compound, case, theory, remark, "binding energy relative to a free H atom and a free F atom (positive if bound), Fermi level at the CBM of amorphous InGaZnO4 [eV]"
"near-interface O vacancy with both H and F added, for a-SiO2 on a-InGaZnO4", at a depth of 3.3 Å in amorphous InGaZnO4 from interface 1, HISS, one site in one model; includes a wider rearrangement of the stack; not checked against measurements, 7.38